DFT results

Formula, Case, Functional, Remark, Result
a shorted capacitor of wurtzite Al0.67Sc0.33N (0001) between W(110) electrodes, "8 cation planes thick, ordered alloy with zigzag chains of the rarer cation, bcc W strained to fit the film, abrupt single-domain model, with 2/3 N added for each outermost cation at its top interface, polarized away from the top interface, planes counted from the interface that the polarization points away from", r2SCAN+rVV10, not checked against measurements; an electrode reconstructed, cation–anion polar displacement along the film normal in cation plane 1 0.43 Å; cation–anion polar displacement along the film normal in cation plane 2 0.49 Å; cation–anion polar displacement along the film normal in cation plane 3 0.49 Å; cation–anion polar displacement along the film normal in cation plane 4 0.49 Å; cation–anion polar displacement along the film normal in cation plane 5 0.49 Å; cation–anion polar displacement along the film normal in cation plane 6 0.49 Å
a shorted capacitor of polar (Pca21) HfO2 (111) between Ru(0001) electrodes, "6 cation planes thick, hcp Ru strained to fit the film, abrupt single-domain model, polarization counted from cubic fluorite, with 1/2 O removed for each outermost cation at its top interface, polarized toward the top interface, planes counted from the interface that the polarization points away from", r2SCAN+rVV10, not checked against measurements, cation–anion polar displacement along the film normal in cation plane 1 0.13 Å; cation–anion polar displacement along the film normal in cation plane 2 0.16 Å; cation–anion polar displacement along the film normal in cation plane 3 0.16 Å; cation–anion polar displacement along the film normal in cation plane 4 0.16 Å; cation–anion polar displacement along the film normal in cation plane 5 0.16 Å
polar tetragonal (P4mm) PbZr0.5Ti0.5O3(001) slab between the (001) faces of two short-circuited iridium electrodes, "16 cation planes thick, ending in (Zr,Ti)O2 below and PbO above, ordered alloy, fcc Ir strained to fit the film, abrupt single-domain model, polarized away from the top interface, planes counted from the interface that the polarization points away from", r2SCAN+rVV10, not checked against measurements, cation–anion polar displacement along the film normal in cation plane 1 0.53 Å; cation–anion polar displacement along the film normal in cation plane 2 0.29 Å; cation–anion polar displacement along the film normal in cation plane 3 0.41 Å; cation–anion polar displacement along the film normal in cation plane 4 0.31 Å; cation–anion polar displacement along the film normal in cation plane 5 0.41 Å; cation–anion polar displacement along the film normal in cation plane 6 0.31 Å
shorted capacitor of tetragonal (P4mm) BaTiO3 (001) between Ru(0001) electrodes, "11 cation planes thick, ending in BaO, hcp Ru strained to fit the film, single domain, planes counted from the interface that the polarization points away from", r2SCAN+rVV10, not checked against measurements; an interface reacted, cation–anion polar displacement along the film normal in cation plane 1 0.64 Å; cation–anion polar displacement along the film normal in cation plane 2 0.20 Å; cation–anion polar displacement along the film normal in cation plane 3 0.13 Å; cation–anion polar displacement along the film normal in cation plane 4 0.15 Å; cation–anion polar displacement along the film normal in cation plane 5 0.14 Å; cation–anion polar displacement along the film normal in cation plane 6 0.15 Å